DFT results

r2SCAN+rVV10 predicts that BPSe₂S₂ in P4̄ has a calculated minimum direct band gap of 1.94 eV.